DFT results

formula, case, method, remark, result
gaseous TeEtF, name: ethylfluorotellurium, ωB97M-V//ωB97X-D3(BJ), -, Te 5p share of the extra electron's orbital in the relaxed anion 76 %; F 2p share of the extra electron's orbital in the relaxed anion 16 %; share of the extra electron's orbital in the relaxed anion that lies outside the free atoms' occupied shells 6 %; root-mean-square radius of the extra electron's orbital in the relaxed anion 1.9 Å
V vacancy on Al/V-terminated D022 Al3V(112), ideal truncation of the bulk crystal, RPBE, the same calculation in r2SCAN missed its lab check on pure metals' adatoms; a lower path may exist; uses lower magnetic states in which it wasn't relaxed; this ideal face wouldn't be stable in equilibrium, "migration barrier (along [11-1]) 3.91 eV; activation energy of diffusion, formation plus migration (along [11-1], stoichiometric crystal at 300 °C) 4.11 eV"
bare Ru(0001), "reaction H2 → H* + H*, 1.01 nm² cell", optB88-vdW//r²SCAN+rVV10, r2SCAN+rVV10 missed its lab check on barriers, transition-state energy (relative to the separated reactants) -0.38 eV
Ca-Ti co-doped wurtzite AlN with 25% Ca and 25% Ti on the cation sites, "zero stress, single Al24Ca12Ti12N48 SQS, monodomain state", PBEsol, not checked against measurements, "piezoelectric constant e33 1.94 C/m²; piezoelectric constant e31 -0.57 C/m²; piezoelectric constant e15 -0.29 C/m²; piezoelectric constant e31,f of a clamped film -1.81 C/m²"